r²SCAN gives an In atom (bonded to 5 O; 3.54 Å from the defect) (the higher in coupling of 2 such) at an O vacancy (charge 0; the missing O was bonded to 3 In and 1 Ga; nearest metals Ga at 1.7 Å, In at 1.9 Å, In at 2.4 Å, In at 2.9 Å and In at 3.5 Å) in non-crystalline In–Ga–Zn oxide with [In]:[Ga]:[Zn] = 10:1:1 (remark: such values missed their lab check, which had only other elements; a learned potential made the glass) a ¹¹⁵In quadrupolar coupling constant C_Q of -151 MHz and a quadrupole asymmetry parameter η of 0.78.

PBEsol on HSE06 geometries gives La replacing Zr (LaZr) in tetragonal ZrSiO4 [I4_1/amd] (charge +1, spin 1, about C1 symmetry, nucleus: Zr with 8 O at 2.05 to 2.31 Å, 2.11 Å from the atom with the most spin) (remark: the defect's images may have set the spin's place; the isotropic part lacks core polarization) a ⁹¹Zr dipolar hyperfine term T (A∥ = a_iso + 2T) of 0.17 MHz.

HSE predicts that H_i in the interfacial region of Al2O3 on Ge(001) (2.2 Å into the Ge from interface 2, the lower (001) face of Ge against Al2O3, bonded to 1 O at charge +1, bonded to 1 Ge at charge -1) (remark: one site in one model; one charge is only metastable; its depth differs with its charge; this method missed its lab check; includes rebonding) has a defect level for the vertical transition from charge 0 to +1, measured from the germanium valence band edge of 0.21 eV, an ionic relaxation energy in charge state +1 after a vertical transition from charge state 0 of 1.47 eV and a configuration-coordinate difference ΔQ between the +1 and 0 charge states of 9.2 amu^½ Å.

HSE predicts that Zn on Al's site next to a vacancy of Al in wurtzite AlN [P63mc] (net spin 2 μB at charge -2 and 1 μB at charge -3, in a metastable form at charge -3) (remark: the pair isn't bound at some charges) has a configuration-coordinate difference ΔQ between the q = -2 and q = -3 equilibrium geometries of 1.11 amu^½ Å and a max. atomic displacement, -2/-3 of 0.12 Å.

r²SCAN+rVV10 predicts that an isolated B atom on free-standing 1L h-BN with a hexagonal six-atom pore whose 6 rim atoms are each bonded to one H (remark: not checked against measurements; roughly relaxed, and needn't be a minimum or a saddle) has an energy of the atom held in the neck of the largest channel, relative to the free atom of 0.08 eV.

PBE0-D3(BJ) on r²SCAN+rVV10 geometries gives the reaction Si-N + H2 → Si-H + H-N of one molecule with one Si-N bond in Si4O5N2 (amorphous) (cleavage of one typical 1.71 Å bond between the attacked Si (bonded to 1 O, 3 N) and N (bonded to 3 Si, at 113° and 119° to the cleaved bond)) (remark: barely checked against measurements; a learned potential made the glass; probably about 0.2 eV too low, to judge by coupled cluster on molecules; the attacked bond doesn't fully break) an E_TS (vs. free gas + empty glass) of 2.53 eV and an energy barrier relative to the most stable pre-reaction complex at the bond of 2.63 eV.

LAK on r²SCAN geometries predicts that an O atom (bonded to 3 In and 1 Zn; 3.13 Å from the defect) at an O vacancy with one H 4.1 Å away (charge -1; as H on metal; the missing O was bonded to 2 In and 2 Zn; the metals nearest to the vacant site are Zn at 1.6 Å, In at 1.8 Å, In at 2.5 Å, In at 3.1 Å and Zn at 3.3 Å) in amorphous indium-zinc oxide (1:1 In:Zn) (remark: such values missed their lab check; a learned potential made the glass; metals trap two of the electrons, and in HSE06 such forms are almost never as stable as charge +1) has an oxygen-17 quadrupolar coupling C_Q of -3.75 MHz.

r²SCAN+rVV10//rev-vdW-DF2 predicts that the reaction TaI5* → TaI4* + I* on Al-terminated Al3Ta(110) precovered with 3.6 CH3CH(CH2)CH3 per nm² (periodic surface cell of 1.4 square nanometres) (remark: the same calculation in rev-vdW-DF2 missed its lab check on clean surfaces' barriers; the layer rearranges into a higher form than its reference, and a lower one may exist; the top lies below the separated reactants or products) has an E_TS − E_IS, with the adsorbed reactant as initial state of -0.01 eV.

ωB97M-V/SMD//B3LYP-D4 with 12 explicit outer waters predicts that the aqueous equilibrium [Ti(PO4)(OH)3(H2O)]²⁻ + H3PO4 ⇌ [Ti(HPO4)2(OH)2(H2O)]²⁻ + H2O (ligand, in any protonation state: phosphate) (remark: not checked against measurements, and ωB97M-V/SMD's mean absolute error on binding constants is 2.5 log units) has a logarithmic equilibrium constant log K at 25 °C of 7.0 and a standard-state reaction Gibbs free energy (25 °C) of -40.1 kJ/mol.

CCSD(T)//ωB97X-D3(BJ) gives the gas-phase dissociative electron attachment e⁻ + RhCp(OH2) → Rh(OH2)⁻ (as loosely held pieces) + Cp (remark: not checked against measurements) a thermochemical threshold E_th(0 K) of 2.44 eV.

TASK gives a regular Si-Si bond with added S near the interface of Si4O5N2 on Si(001) (0.1 Å into the amorphous Si4O5N2 from interface 2) (remark: one site in one model; a metastable level in HSE06; the passivant doesn't stay bonded at the defect; includes a wider rearrangement of the stack; the same calculation in HSE06 missed its lab check) an energy of the -1/-2 charge transition level above the valence-band maximum of silicon of 0.91 eV.

r²SCAN gives an O atom (bonded to 2 Ga and 2 Zn; 2.64 Å from the defect) at an O vacancy (charge +2; the missing O was bonded to 2 Ga and 1 Zn; nearest metals Ga at 1.9 Å, Zn at 2.3 Å, Ga at 2.6 Å, Zn at 3.2 Å and Zn at 3.2 Å) in non-crystalline In–Ga–Zn oxide with [In]:[Ga]:[Zn] = 1:2:1 (remark: not checked against measurements; a learned potential made the glass; without the cell's charged background, about 0.2 eV higher per unit of positive charge; with the core hole its sign may differ) an initial-state O 1s binding energy relative to the average for oxygen in the defect-free film of 1.28 eV and an initial-state O 1s core-level binding energy shift relative to the same atom in the defect-free structure of 0.50 eV.

r²SCAN gives a Ga atom (bonded to 4 O; 3.72 Å from the defect) at an O vacancy (charge +2; the missing O was bonded to 3 Ga and 1 Zn; nearest metals Ga at 2.4 Å, Ga at 2.4 Å, Ga at 2.5 Å, Zn at 2.7 Å and Zn at 3.0 Å) in amorphous gallium-zinc oxide (2:1 Ga:Zn) (remark: not checked against measurements; a learned potential made the glass; includes a lasting rearrangement of the glass; without the cell's charged background, about 0.2 eV higher per unit of positive charge; with the core hole its sign may differ) an initial-state Ga 1s binding energy relative to the average for gallium in the defect-free film of -0.20 eV and an initial-state Ga 1s core-level binding energy shift relative to the same atom in the defect-free structure of -0.36 eV.

GGA-PBEsol gives O diffusion along the (10-12)[1-210] symmetric tilt grain boundary in hcp Ti (remark: the same calculation in r2SCAN missed its lab check) a relative energy of substitutional O, referenced to the most stable O state there of 1.98 eV.

harmonic transition-state theory on rev-vdW-DF2 predicts that the reaction MoCp2Cl2* → Mo(cyclo[CCHCHCHCH])CpCl2* + H* on Mo(110) precovered with 9.1 CO per nm² (periodic surface cell of 1.75 square nanometres) (remark: this method missed its lab check on clean surfaces' barriers; any barrier to entering the layer is left out; may be too fast, as any rise to the separated fragments isn't counted) has a log10 of the reactive sticking coefficient at 300 °C, neglecting site blocking by the layer of 0.0.

r²SCAN molecular dynamics gives the recoil ejection of Ge from the surface of bare (100) face of Si0.5Ge0.5 reconstructed into a p(2×2) pattern of tilted dimers (kick along the outward normal to Ge, 3 Ge-Ge and 1 Ge-Si bonds to the surface, 1.50 Å below the highest atom, 1.22 nm² cell at 0 K, one trajectory at 9.73 eV recoil) a restoring force on the germanium atom at t = 92.29 fs of 1.81 eV/Å, a restoring force on the germanium atom at t = 112.6 fs of 1.49 eV/Å, a restoring force on the germanium atom at t = 136.05 fs of 1.07 eV/Å, a restoring force on the germanium atom at t = 167.85 fs of 0.51 eV/Å and a restoring force on the germanium atom at t = 199.64 fs of 0.19 eV/Å.

PBEsol ΔSCF on HSE06 geometries gives an O atom (bonded to 2 Ga at 1.84 to 1.88 Å and 1 In at 2.07 Å; 4.5 Å from the defect's centre; 4.3 Å into the amorphous InGaZnO4 from the other interface) at an O vacancy (charge +2; 6.5 Å into the amorphous InGaZnO4 from the interface) in a stack of bilayer of a-HfO2 on top of a-InGaZnO4 (remark: atoms' shifts narrowly missed their lab check; one small model of the interface) a ΔE_B(O 1s) relative to the same atom in the defect-free system of 0.43 eV, a ΔE_B^initial(O 1s) vs. the same atom without the defect of 0.12 eV and a final-state relaxation contribution to the O 1s BE shift vs. the same atom with no defect of 0.31 eV.

GGA-PBEsol predicts that the band of the symmetric Si-Cl stretch of Cl bonded to Si (mixed with the Hf-O stretch of O bonded to three Hf and Si; skeletal bend at Si bonded to two Cl, two O and Si; the lower in wavenumber of 2 such; one mode per cell) at the reacting site after the step O-H* + Si2Cl6 → O-Si(SiCl3)Cl2* + HCl (SiCl3 = trichlorosilyl) on hydroxylated monoclinic HfO2(-111) slab carrying 2.3 bridging and 2.3 terminal OH groups per square nanometer (slab model with a cell area of 1.3 nm²) (remark: the product may have lower forms) has a bond length averaged over the stretching bonds of 2.057 Å.

r²SCAN predicts that Ru diffusing interstitially in orthorhombic TiSi [Pnma] (cell edges ordered b < c < a) has a Bader charge on Ru at the saddle point of -1.43 e, a μ(Ru) at the transition state of 0 μ_B, a V_rel (saddle point) of 23.1 Å3, a minimum Ru-Ti distance at the transition state of 2.05 Å and a minimum Ru-Si distance at the transition state of 2.24 Å.

r²SCAN on r²SCAN+rVV10 geometries predicts that one triplet O2 molecule in Nb2O5 (amorphous) (at the bottleneck of one simulation cell, centered 1.9 Å from the nearest atom of the unperturbed glass, shortest guest–host contact O···O 2.32 Å) (remark: not checked against measurements; a learned potential made the glass; the search can miss sites where the gas takes an electron or reacts; what the saddle joins is unconfirmed; the top is approximate, as no saddle converged) has an energy barrier for permeation from the gas phase to the highest saddle point on the most favourable path through the glass of 2.38 eV and a bottleneck energy of the easiest diffusion path through the glass, relative to the most stable site of 2.18 eV.

r²SCAN+rVV10 on rev-vdW-DF2 geometries gives an ordered monolayer of the amine C10H6F17N (R-NH2 → RNH2*, R = 1H,1H,2H,2H-perfluorodecyl) on bare WC(0001), ending in W (2.28 molecules per nm², 1 per cell) (remark: this kind of calculation missed its lab check; such changes were mostly too negative) a work function shift ΔΦ on coating of -1.03 eV.

r²SCAN+rVV10 gives RuCp2 adsorbed on GaAs(100)-(2×2), ending in As dimers with one H each (coverage 0.78 per nm², intact) a net atoms-in-molecules (Bader) charge on the adsorbate of -0.01 e and a vacuum energy level shift on adsorption of -0.34 eV.

RPBE-D3(0) on r²SCAN+rVV10 geometries predicts that one Cl atom on free-standing bicrystalline graphene with a 21.8° misorientation (pentagon-heptagon tilt boundary) (remark: r2SCAN+rVV10 missed the one such barrier measured; bonds of the sheet break open; partly strain, at r2SCAN+rVV10's lattice constant) has an energy of the penetration transition state with respect to the isolated atom of 7.21 eV, a transition-state energy for crossing the sheet vs. ½ Cl2 of 8.51 eV and an energy relative to an adatom on the pristine sheet, at the transition state for passing through of 8.21 eV.

optB88-vdW//rev-vdW-DF2 gives the reaction Cu(CH3)* + H* → Cu* + CH4* on Al/Cu-terminated θ-CuAl2(101) (remark: the same calculation in rev-vdW-DF2 missed its lab check) an activation energy relative to the separately adsorbed reactants of 1.20 eV.